| crystal | symmetry | system | theory | remark | result |
|---|---|---|---|---|---|
| Cd6SeS5 | Cm | - | r2SCAN | - | hole conductivity effective mass (directional harmonic mean) 0.332 m_0; maximum phonon frequency at Γ (simulation cell) 290.6 1/cm; ΔH_mix relative to CdSe (F-43m) and CdS (F-43m) 2.446 meV per atom |
| ordered GaTe0.5Se0.5 | P-3m1 | 2D form, number of layers: 1 | PBE+D4 | - | hole conductivity effective mass (directional harmonic mean) 0.190 m_0 |
| ordered Sn0.25Ge0.75S0.5Se0.5 | Pm | - | rVV10 | - | hole conductivity effective mass (directional harmonic mean) 0.577 m_0 |
| coccinite (mercury(II) iodide) | - | 2D form, number of layers: 1 | GLLB-SC | doubtful | hole conductivity effective mass (directional harmonic mean) 0.821 m_0 |
| Al5InP6 | Cm | - | PBEsol | - | hole conductivity effective mass (directional harmonic mean) 0.320 m_0 |
| PtPdSe2S2 | Pc | - | GLLB-SC | - | hole conductivity effective mass (directional harmonic mean) 0.696 m_0 |
| ordered Zn3Mo0.5W0.5N4 | Pm | - | r2SCAN | - | hole conductivity effective mass (directional harmonic mean) 1.402 m_0; ΔH_mix relative to Zn3MoN4 (Pmn21) and Zn3WN4 (Pmn21) 0.114 meV per atom |
| HfGeSn2O8 | I-4m2 | - | PBEsol | - | hole conductivity effective mass (directional harmonic mean) 1.545 m_0 |
| Bi2LaFeO6 | R3 | - | r2SCAN | doubtful | hole conductivity effective mass (directional harmonic mean) 1.801 m_0 |
| InAlO3 | Cm | - | r2SCAN | - | hole conductivity effective mass (directional harmonic mean) 2.825 m_0 |
| ordered YIn0.5Ga0.5AlN3 | P1 | - | r2SCAN | - | hole conductivity effective mass (directional harmonic mean) 1.472 m_0; ΔH_mix relative to YGaAlN3 (Cm) and YInAlN3 (Cm) -2.024 meV per atom |
| SnSSe | P3m1 | - | LDA | - | hole conductivity effective mass (directional harmonic mean) 0.653 m_0 |